Calculated properties

Compound  Symmetry  Functional  E_f [eV per atom]
hexagonal ordered Cu2Sn0.5Ge0.5  P-6m2, No. 187  r²SCAN  0.21
Ho2Zn  I4/mmm  vdW-DF3-opt2  -0.24
orthorhombic ScCrO4  Cmm2, No. 35  r2SCAN+U  -2.57
tetragonal ZrNbTc  I4mm, No. 107  r²SCAN  -0.30
monoclinic Li2SnSe3  Cc, No. 9  r2SCAN+rVV10  -0.94
rhombohedral ScZrN2  R-3m, No. 166  r²SCAN  -2.10
rhombohedral LiGe3SbTe5  R3m, No. 160  r2SCAN+rVV10  -0.22
Ba4SrO5  R-3m  r2SCAN+rVV10  -2.86